crystal; symmetry; system; theory; remark; result
Cu2CdSiTe2Se2; Fmm2; N on Te's site; DD-RSH-CAM; -; "acceptor ionization energy (0/1-) 0.04 eV; (0/1-) charge transition level below the CBM 1.41 eV"
(10-14)-oriented MnCN2 surface; No. 166; N-terminated, with MnC beneath, from the bulk band edges; hybrid DFT (HSE06); -; ionization potential 5.77 eV
Dy2O3; Ia-3; interstitial Mo; hybrid DFT (HSE06); further charges may be stable; "zero-phonon line for hole capture in charge state +2 2.86 eV; reorganization energy for hole capture by the q = +2 defect 0.96 eV; average phonon energy for hole capture in charge state +2 56 meV; Huang–Rhys factor S (lower bound, hole capture, q = +2) 17.2; crossing-point barrier for nonradiative multiphonon hole capture by the center in charge state +2 0.94 eV; luminescence band maximum for radiative capture of a hole by the defect with charge +2 1.90 eV"
LaY7O12; No. 15; Mg incorporated on the La sublattice (Mg_La), under the most favorable growth conditions for the defect; r²SCAN with HSE06 band edges; -; formation energy (EF = Eg/2) 0.54 eV
ordered Mg0.5Cd0.5Te; No. 156; Te vacancy (V_Te), site 1a: 0 0 0.63; hybrid DFT (HSE06); further charges may be stable; "(2+/0) charge transition level above the VBM 1.19 eV; (2+/0) charge transition level below the CBM 1.03 eV; (0/2-) charge transition level above the VBM 2.11 eV; (0/2-) charge transition level below the CBM 0.11 eV"
(10-11)-oriented K2SrNb6Cl18 surface; No. 148; Cl-terminated, with 2 Cl beneath, from the bulk band edges; DFT (r2SCAN); -; ionization potential 5.19 eV
(001)-oriented Ba2P2TeO9 surface; No. 2; O-terminated, with Ba beneath, from the bulk band edges; DFT (r2SCAN); -; electron affinity (EA) 2.19 eV
Ge3O4; No. 135; H interstitial defect (H_i); hybrid DFT (HSE06); -; "(1+/1-) charge transition level above the VBM 2.02 eV; (1+/1-) charge transition level below the CBM 1.16 eV"
(02-1)-oriented CuZn3InS5 surface; No. 1; CuZn3InS5-terminated, with S beneath and, on the other side, CuZn3InS4-terminated, with S beneath; DFT (r2SCAN); -; "γ_avg 0.49 J/m^2; offset of occupied surface levels above the VB edge 0.21 eV; mean surface stress (fxx + fyy)/2 (tension positive) 0.1 N/m"
(100)-oriented L12 CrPt3 surface; -; CrPt-terminated, with 2 Pt and CrPt beneath; DFT (r2SCAN); -; work function Φ 4.88 eV
(0001)-oriented ordered SnTa0.5Nb0.5S2 surface; No. 187; S-terminated, with Ta beneath and, on the other side, Sn-terminated, with S beneath; DFT (r2SCAN); -; "γ_avg 0.37 J/m^2; mean surface stress (fxx + fyy)/2 (tension positive) -0.6 N/m"
(100)-oriented Ag2FeSnSe4 surface; No. 31; terminated by a half-occupied layer of Ag2Se2, with FeSnSe2 beneath, from the bulk band edges; r²SCAN+rVV10; -; ionization potential 5.60 eV
AlN; P63mc; Ge migration by the interstitial mechanism, wurtzite, charge +4; hybrid DFT (HSE06); In r2SCAN a form with the displaced host atom further from the guest, or the host further rearranged, lies up to 0.5 eV below the lowest compact form; Em in the (0 0 1) plane 2.49 eV
ErBi2O4Cl; No. 123; N incorporated on the O sublattice (N_O); hybrid DFT (HSE06); 4f levels left out; "(3+/2+) charge transition level above the VBM 0.80 eV; (3+/2+) charge transition level below the CBM 1.65 eV; acceptor ionization energy (0/1-) 1.33 eV; (0/1-) charge transition level below the CBM 1.12 eV"
HfZrO4; Pc; Si on Hf's site next to a vacancy of Zr, an ordered alloy; hybrid DFT (HSE06); "the host may rearrange around Si_Hf–v_Zr(-1); Si_Hf–v_Zr can rearrange into a lower defect; the host may rearrange around v_Zr(-1); v_Zr can rearrange into a lower defect"; pair binding energy ((Si_Hf–V_Zr)[1-] from Si_Hf[0] + V_Zr[1-], energy released on pairing) 0.93 eV
Ruddlesden-Popper SrLa2Al2O7; -; Zr incorporated on the La sublattice (Zr_La), under the most favorable growth conditions for the defect; r²SCAN with HSE06 band edges; further charges may be stable; formation energy (EF = Eg/2) -0.08 eV